| compound | symmetry | system | method | remark | result |
|---|---|---|---|---|---|
| Cu6MnWSe8 | P-4m2, tetragonal | neutral Se-on-Cu antisite (site 2 of 3), relative to the pure elements, supercell of 32 atoms | vdW-DF2 | doubtful: it includes the strain energy of another functional's geometry | E_f 1.96 eV |
| PdAuSb2 | P-3m1, trigonal | (10-10) surface plane, 7.4 Å slab | r2SCAN | - | density of electronic states g(E) within roughly 0.2 eV on either side of the Fermi level 0.479 states/eV per atom |